Calculated properties

With PBEsol on r²SCAN geometries, we obtain for the model's only W atom bonded to eight W and one O in the electrode in a stack of monoclinic HfO2(010) between W(110) electrodes (remark: atoms' shifts narrowly missed their lab check; one small model of the interface) an initial-state core-level binding-energy shift (CLS) of W 4f relative to the mean for the electrode's interior sites of -0.20 eV.

With PBEsol on r²SCAN geometries, we obtain for the model's only W atom bonded to seven W and one O in the electrode in a stack of orthorhombic Hf0.5Zr0.5O2 between W(001) electrodes with 6.0 more O per nm² (remark: atoms' shifts narrowly missed their lab check; one small model of the interface; the stack has a lower, rebuilt form) an initial-state core-level binding-energy shift (CLS) of W 4f relative to the mean for the electrode's interior sites of 0.45 eV.

Calculations on the model's only W atom bonded to eight W and one O in the electrode in a stack of amorphous Al2O3 between W(110) electrodes with 6.2 more O per nm² with PBEsol on r²SCAN geometries (remark: atoms' shifts narrowly missed their lab check; one small model of the interface; the stack has a lower, rebuilt form) yield an initial-state core-level binding-energy shift (CLS) of W 4f relative to the mean for the electrode's interior sites of 0.15 eV.